Simulation summary

| Crystal | Case | Functional | Remark | Result |
|---|---|---|---|---|
| single Cl-for-O substitution in an amorphous oxide with cation composition In:Ga:Zn = 1:1:4 | Fermi level at the CB minimum, reservoirs ½Cl₂ and ½O₂ | HISS | a learned potential made the glass; not checked against measurements | σ(E_f) over sites, q = +1 0.81 eV |
| a-Sn-Zn-O (Sn:Zn = 1:2) containing an H_i defect | Fermi level at the conduction band edge, relative to ½H₂ | HSE06 | a learned potential made the glass; not checked against measurements | σ(E_f) over sites, q = +1 0.21 eV |
| interstitial H in amorphous In-Ga-Zn oxide (In:Ga:Zn = 4:1:1) | Fermi level at the conduction band minimum, against ½H2 | DD-PBE0 | a learned potential made the glass; not checked against measurements | σ(E_f) over sites, q = +1 0.23 eV |
| substitutional hydrogen on an oxygen site, H_O, in amorphous indium gallium tin oxide (In:Ga:Sn = 4:1:1) | Fermi level at the CB minimum, reservoirs ½O₂ and ½H₂ | HISS | a learned potential made the glass; not checked against measurements | σ(E_f) over sites, q = +1 0.41 eV |
| oxygen interstitial (O_i) in a-In-Ga-Zn-O with In:Ga:Zn = 5:1:3 | Fermi level at the conduction band edge, relative to ½O₂ | HISS | a learned potential made the glass; not checked against measurements, and a related check on crystals missed | σ(E_f) over sites, q = -2 0.39 eV |
| interstitial H in amorphous In-Zn oxide (In:Zn = 1:5) | Fermi level at the conduction band minimum, against ½H2 | HISS | a learned potential made the glass; not checked against measurements; some of its traps are shallow in r2SCAN, and may ionise in a larger cell | σ(E_f) over sites, q = -1 0.35 eV |
| a-Sn-Zn-O (Sn:Zn = 2:1) containing an H_i defect | Fermi level at the conduction band edge, relative to ½H₂ | HSE06 | a learned potential made the glass; not checked against measurements | σ(E_f) over sites, q = +1 0.17 eV; site-to-site standard deviation of the defect formation energy (q = -1, hydride only for q = -1) 0.30 eV |
| substitutional hydrogen on an oxygen site, H_O, in amorphous gallium tin zinc oxide (Ga:Sn:Zn = 1:2:4) | Fermi level at the CB minimum, reservoirs ½O₂ and ½H₂ | DD-PBE0 | a learned potential made the glass; not checked against measurements; some of its traps are shallow in r2SCAN, and may ionise in a larger cell; at some sites another trap is over 1 eV lower | σ(E_f) over sites, q = -1 0.40 eV |